When Ba3TaAs3O [Pnma] is calculated with r2SCAN+rVV10 shifted to the HSE06 gap, the n(0) is 2.69, the ε∞ is 7.23, the n at 589 nm is 3.53, the static electronic birefringence is 0.348, the birefringence at 589 nm is 0.939 and the direct absorption onset at α = 1 μm⁻¹ is 1.84 eV.
We ran r2SCAN shifted to the HSE06 gap on K2SiO3 [Cmce] and found that its n(0) is 1.56, its ε∞ is 2.44, its n at 589 nm is 1.58, its static electronic birefringence is 0.009, its birefringence at 589 nm is 0.010 and its Abbe number Vd is 68. Experiment gives K2SiO3 (phase not stated) a refractive index of 1.52 (at 589 nm, least principal value, 298 K).